HfCoSn (P-62c), neutral Sn-on-Co antisite (10-fold site), relative to the pure elements, supercell of 36 atoms by optB86b-vdW (remark: doubtful: it includes the strain energy of another functional's geometry) → formation energy E_f 2.05 eV
Hf2Cr3Al (R-3m) by SOGGA → density of electronic states g(E) within roughly 0.4 eV on either side of the Fermi level 1.088 states/eV per atom
Pd20Te7 (R-3), Au replacing Pd (site 3 of 4), 1 in every 20 substituted by PBEsol → substitutional energy 0.49 eV
HoTiGe (P4/nmm) by mBEEF → magnetization M 1.59 μB per atom
ScNi2Ga (Fm-3m), Hf replacing Sc, 1 in every 8 substituted by r2SCAN+rVV10 → density of electronic states g(E) within roughly 0.4 eV on either side of the Fermi level 0.621 states/eV per atom
AuSn2Bi (R-3m), (11-20) surface, 8.5 Å film by PBEsol → surface formation energy 0.55 J m⁻²
Mg2Zn8Se8TeS (C2) by PET-OMAD-S (machine-learned potential) → volume per atom 23.3 Å³/atom
Li4UO5 (I4/m), (110) surface, 9.5 Å film by TASK → valence band maximum below the vacuum level 5.42 eV